DFT results

Q: What does DFT (PBEsol) give for As2Ga3P [P3m1, No. 156]?
A: The theoretical smallest direct gap is 0.774 eV.

Task: estimate the r2SCAN meta-GGA result for a sheet of Sb2Te3.
Answer: ionization energy 4.95 eV